Calculated properties

HSE06 predicts that Ti<sub>3</sub>Sn [Pm-3m, No. 221] has a density of states within about 0.2 eV of the Fermi level of 0.838 states/eV per atom.
PBEsol predicts that Mo<sub>5</sub>Al<sub>2</sub>C<sub>3</sub> [R-3m, No. 166] has a density of states within about 0.2 eV of the Fermi level of 0.649 states/eV per atom.
LDA predicts that PtAu4Ag4 [I4/mmm] has a density of states within about 0.2 eV of the Fermi level of 0.290 states/eV per atom.
optB88-vdW gives Ta<sub>4</sub>VMn<sub>5</sub> [P4/mmm, No. 123] (+1% biaxial strain in the (001) plane) a density of states within about 0.2 eV of the Fermi level of 0.312 states/eV per atom.
rVV10 predicts that NbW<sub>2</sub>Se<sub>4</sub>Te<sub>2</sub> [P3m1, No. 156] has a density of states within about 0.2 eV of the Fermi level of 0.529 states/eV per atom.
PBEsol gives Pb<sub>3</sub>Hg<sub>2</sub>Se<sub>5</sub> [R-3m, No. 166] a density of states within about 0.2 eV of the Fermi level of 0.108 states/eV per atom.
r2SCAN predicts that Ag4Ir5 [I4/mmm] (on the lattice of Ag4Cu5) has a density of states within about 0.2 eV of the Fermi level of 0.713 states/eV per atom.
PBEsol predicts that SnPd4U [F-43m] (remark: doubtful) has a density of states within about 0.2 eV of the Fermi level of 1.807 states/eV per atom, an elastic constant C11 of 213.8 GPa, an elastic constant C12 of 136.8 GPa, a largest spin moment on one atom of 1.726 μB, a Poisson's ratio (Hill average) of 0.353 and a longitudinal speed of sound in a polycrystal of 4.337 km/s.